Calculated properties

Ca1 H4 Mg1 O8 Si2 in P1 / r²SCAN+rVV10 / ΔH_f -2.36 eV per atom